First-principles data

According to DFT-PBEsol, YIr4In [F-43m] (fixed YNi4In cell) has a density of states within about 0.2 eV of the Fermi level of 0.726 states/eV per atom, a Drude plasma energy (mean over directions) of 4.064 eV and a resistivity times mean free path, ρλ (mean over directions) of 10.76 10⁻¹⁶ Ω m².
According to rev-vdW-DF2, LaRu [Pm-3m] has a formation energy of -0.05 eV/atom.
When Ge2Se3 (amorphous) is measured, the optical gap is 1.8 eV. According to DFT (LDA), Ge2Se3 [R-3m] has a calculated band gap of 0.00 eV.
According to DFT-r2SCAN, TaWRu4Ir2 [C2/m] has a lattice constant a of 9.463 Å, a lattice constant b of 5.452 Å, a lattice constant c of 5.461 Å, a density of 16.64 g/cm³, a mean distance to the nearest neighbour of 2.726 Å and a β of the conventional cell of 125.2 °.